Calculated properties

According to GGA-PBEsol, Nb substituting for Hf (next to 3 C and 3 N) in Hf2ZrC2N (P3m1) (1 in 8) has a D(E) averaged from about 0.4 eV below to about 0.4 eV above E_F of 0.212 states/eV per atom. According to r²SCAN+rVV10, Ga4IrFeY2(110) (Amm2, #38) (8.9 Å slab) (remark: not the ground state) has a work function φ of 4.00 eV.